DFT (PBEsol) gives Ru substituting for Fe (next to 4 Co and 8 Ni) in Fe2Co3Ni3 (P4mm) (25% Ru) a density of states within about 0.4 eV of the Fermi energy of 1.079 states/eV per atom, a spin polarisation of the electronic states near the Fermi level of -29.64 %, a total spin moment m_s of the cell of 21.08 μB and a highest spin magnetic moment among all atomic sites of 2.814 μB.
DFT (PBE) predicts that the (100) surface of Cl1 P1 Rb4 (Pmn2_1, #31) (d_slab = 10.7 Å) has an electron affinity (EA) of 0.84 eV.